zinc-blende ZnS (F-43m, cubic), Mo substituting for Zn by DD-RSH-CAM -> distance from the Mo atom to its nearest neighbour, S (charge +2) 2.30 Å, displacement of the Mo atom from the lattice site (charge +2) 0.06 Å, distance from the Mo atom to its nearest neighbour, S (charge +1) 2.34 Å, displacement of the Mo atom from the lattice site (charge +1) 0.14 Å, distance from the Mo atom to its nearest neighbour, S (charge 0) 2.40 Å, displacement of the Mo atom from the lattice site (charge 0) 0.01 Å